Simulation summary

crystal, symmetry, case, method, remark, A_iso(⁶⁹Ga) [MHz], ⁶⁹Ga anisotropic hyperfine parameter b (A∥ = a + 2b) [MHz]
wurtzite gallium nitride, P63mc, "Mn replacing Ga adjacent to Ca replacing Ga, charge -1, spin 2, about Cs symmetry, nucleus: Ga with 4 N at 1.94 to 1.95 Å, 3.12 Å from the atom with the most spin, mean of 2 alike", PBEsol on HSE06 geometries, the isotropic part lacks core polarization, 12.0, 0.74